First-principles data

Fe3CoPtNi intermetallic (space group No. 99), Al_{Fe} (next to 4 Co, 4 Fe and 4 Pt), 16.7% Al substitution by GGA-PBEsol → a 2.674 Å, unit-cell parameter c 9.986 Å, avg. dopant–NN distance (12 neighbors) 2.592 Å, atomic volume change ΔΩ/Ω0 1.059 %
R8 Ge (space group No. 148) by GGA-PBEsol → a 9.862 Å, unit-cell parameter c 5.863 Å, ρ_calc 5.862 g/cm3, average nearest-neighbor distance 2.484 Å, smallest separation between two non-hydrogen atoms 2.484 Å; vs lab value: Ge (fcc, Fd-3m): density = 5.32 g/cm³ (293 K)